DFT results

ZrO2 (space group Pbcn); PBEsol; electron effective mass 1.53 m0
Cs2MgCrH6 (space group P-3m1); SevenNet-l3i5 (machine-learned potential); B_0 14 GPa